First-principles data

* intermetallic CoNi3Cu8 (Pm-3m, #221): DFT-r2SCAN density of states within about 0.4 eV of the Fermi level 0.581 states/eV per atom, spin polarisation near the Fermi level -7.14 %, largest spin moment on one atom 1.950 μB
* tungsten molybdenum chromium nitride WMo6CrN8 (Pm, #6), +2% (001) biaxial strain: DFT-r2SCAN density of states within about 0.4 eV of the Fermi level 0.456 states/eV per atom
* ruthenium molybdenum silicide RuMo3Si8 (Cmmm, #65): PBE+rVV10L density of states within about 0.4 eV of the Fermi level 0.338 states/eV per atom
* molybdenum carbide MoC (P6_3/mmc, #194), at 10 GPa: DFT (LDA) density of states within about 0.4 eV of the Fermi level 0.331 states/eV per atom
* Fe3Co4Ni2Si3 (P-3m1): DFT-PBE (remark: doubtful: the average over energy may be far from the value at the Fermi level itself, and can even change the other way) density of states within about 0.4 eV of the Fermi level 0.879 states/eV per atom
* Co4NiSi10 (Immm), +1.8% shear strain between [100] and [001]: DFT-PBE density of states within about 0.4 eV of the Fermi level 0.294 states/eV per atom, energy relative to the unstrained cell 0.600 meV/atom, shear stress 0.831 GPa
* SnGeGaSb3Te8 (Pm, #6): DFT-r2SCAN density of states within about 0.4 eV of the Fermi level 0.309 states/eV per atom
* intermetallic Ti3NbCo8 (R3m, #160): vdW-DF density of states within about 0.4 eV of the Fermi level 1.423 states/eV per atom